Measurements on GaP (F-43m) find a band gap of 2.3 eV (zincblende, 300 K).
Q: What does PBE+D3(BJ) give for GaP?
A: The calculated band gap is 1.66 eV.

Q: What does PET-MAD-S 1.6+D3(BJ) (machine-learned potential) give for BiAs₃SeTe₅ (space group Cm)?
A: The energy of formation is -0.06 eV/atom.

Task: estimate the HSE06@PBE result for a (001)-oriented surface of clinopyroxene MgGeO₃ (space group C2/c) (7.7 Å thick).
Answer: electron affinity 4.28 eV

Task: estimate the DFT-LDA result for a neutral Al-site vacancy (VAl) in AlGa₂P₃ (space group P3m1) (simulation box of 24 atoms).
Answer: calculated widest gap near the Fermi level 1.135 eV and calculated gap between filled and empty levels 0.000 eV

Task: estimate the DFT (PBEsol) result for a (101̄0)-oriented surface of L11 CuNi (5.0 Å thick).
Answer: surface energy 2.35 J/m2

Q: What does HSE06@PBE give for a neutral S interstitial (Sᵢ) in ordered W₀.₂₅Mo₀.₇₅S₂ (space group Imm2) (simulation box of 24 atoms)?
A: The calculated widest gap near the Fermi level is 0.994 eV and the calculated gap between filled and empty levels is 0.994 eV.

Q: What does DFT (PBE) give for the (010) surface of CaMgF4 (space group Cmmm) (3.6 Å film)?
A: The electron affinity is 3.05 eV.

Q: What does DFT (PBEsol) give for a (112̄0)-oriented surface of ordered Ga₀.₅Al₀.₅Sb (space group R3m) (6.6 Å thick)?
A: The ionization energy is 4.81 eV.

Q: What does DFT-LDA give for a neutral Sb-site vacancy (VSb) in SnSb₂S₂Te₂ (space group R3̄m) (28-atom supercell, referenced to the pure elements) (remark: doubtful: it includes the strain energy of another functional's geometry)?
A: The defect formation energy is 1.07 eV.

Task: estimate the DFT (PBE) result for a slab cut parallel to the (101) plane of ZnPd (≈9 Å thick, Zn → Au substitution at the outermost Zn sites).
Answer: density of states within about 0.2 eV of the Fermi level 0.307 states/eV per atom

Q: What does r2SCAN meta-GGA give for a neutral Mo vacancy in WMoO4 (space group P-6m2) (24-atom cell, from the pure elements) (remark: doubtful: it includes the strain energy of another functional's geometry)?
A: The defect formation energy is 6.37 eV.

Task: estimate the HSE06@PBE result for SnGeSeTe (space group R3m).
Answer: calculated band gap 0.66 eV

Task: estimate the DFT (PBEsol) result for a neutral F-site vacancy (VF) (site 3 of 4) in a sheet of Sn₂PbBaF₈ (simulation box of 24 atoms) (remark: doubtful).
Answer: electron affinity 2.72 eV

Q: What does DFT-LDA give for ZrHf₂Se₄Te₂ (space group C2/m)?
A: The density of states within about 0.4 eV of the Fermi level is 0.228 states/eV per atom.

Task: estimate the PBE+D3 result for ε-SnAg₃.
Answer: density of states within about 0.4 eV of the Fermi level 0.260 states/eV per atom

Task: estimate the vdW-DF-C09 result for neutral Tl on the Al site (TlAl) in AlTlSSe (space group R3m) (28-atom supercell, referenced to the pure elements) (remark: doubtful: it includes the strain energy of another functional's geometry).
Answer: defect formation energy 2.77 eV

Task: estimate the DFT (PBEsol) result for a neutral In vacancy in AgCuIn4 (space group I422) (24-atom cell, from the pure elements).
Answer: defect formation energy 0.77 eV

Q: What does HSEsol give for ordered Mg₀.₂₅Zn₀.₇₅Cl₂ (space group P1) (remark: doubtful: it includes the strain energy of another functional's geometry)?
A: The energy of mixing from ZnCl2 and MgCl2 in the Pna21 structure is 0.387 meV/atom.

Task: estimate the DFT (PBEsol) result for the (010) surface of Bi2Sb2SeTe5 (space group Cm) (8.6 Å film).
Answer: electron affinity 4.29 eV

Q: What does SevenNet-0 (machine-learned potential) give for TaLuO₄ (space group C2/m)?
A: The bulk modulus is 151 GPa.

Task: estimate the DFT (PBEsol) result for Se substituting for Cl in CsRbCl2 (space group P4/mmm) (1 in 16).
Answer: lattice constant a 5.653 Å, lattice constant c 4.023 Å, mean distance from the doped site to its 8 nearest neighbours 3.522 Å and change in volume per atom 1.073 %

Q: What does r2SCAN meta-GGA give for the (001) surface of CaBi2 (space group Cmcm) (6.8 Å film)?
A: The surface energy is 0.66 J/m2.

Q: What does HSE06@PBE give for the (11-20) surface of ZnSiN2 (space group R3m) (9.3 Å film)?
A: The calculated band gap is 2.48 eV.

Task: estimate the DFT (PBEsol) result for AuAg3 (space group P63/mmc).
Answer: density of states within about 0.2 eV of the Fermi level 0.299 states/eV per atom

Q: What does r2SCAN+D3(BJ) give for a (010)-oriented surface of AlIn₂P₃ (space group Cc) (3.5 Å thick)?
A: The electron affinity is 3.18 eV.

Task: estimate the r2SCAN meta-GGA result for a (010)-oriented surface of Ti₄CN₃ (space group C2/m) (4.5 Å thick).
Answer: work function 3.48 eV

Task: estimate the DFT (PBEsol) result for Zr replacing Hf (ZrHf) in HfN (space group P6₃/mmc) (25% Zr doping, -3% biaxial strain in the (0001) plane).
Answer: density of states within about 0.4 eV of the Fermi level 0.272 states/eV per atom

Task: estimate the vdW-DF-C09 result for a (001)-oriented surface of NbS₂ (space group P4₂/mnm) (4.9 Å thick) (remark: doubtful: it includes the strain energy of another functional's geometry).
Answer: surface energy 1.26 J/m2

Q: What does optB86b-vdW give for a neutral K-site vacancy (VK) (8-fold site) in K₂PO₃F (space group Pnma) (28-atom supercell, referenced to the pure elements) (remark: doubtful: it includes the strain energy of another functional's geometry)?
A: The defect formation energy is 4.97 eV.

Q: What does r2SCAN meta-GGA give for neutral Cu in an interstitial position (Cuᵢ) in CaCN₂ (space group R3̄m) (simulation box of 52 atoms)?
A: The net spin moment of the cell is 1 μB and the largest spin moment on one atom is 0.039 μB.

Task: estimate the vdW-DF result for a slab cut parallel to the (100) plane of ordered Ga₀.₄Al₀.₆As (≈8-Å-thick layer, film plane {110} in the underlying cubic frame, outermost As exchanged for P).
Answer: ionization energy 5.44 eV

Q: What does DFT (PBE) give for a (010)-oriented surface of Al₂GaPAs₂ (space group Imm2) (12.0 Å thick)?
A: The surface energy is 0.73 J/m2.